At the PBEsol level, a neutral O vacancy (site 3 of 4) in CaCuW2O8 (P-1, #2) (36-atom cell) shows a calculated maximum gap around the Fermi energy of 1.084 eV and a calculated HOMO-LUMO gap of 0.060 eV.

At the OFR2 level, Fe4Pt2Pd5Ni5 (Cm) shows an electronic DOS in a window of about ±0.4 eV centered on the Fermi energy of 0.823 states/eV per atom, a spin polarization near the Fermi level of -56.96 % and a largest single-site spin moment (m_max) of 3.194 μ_B.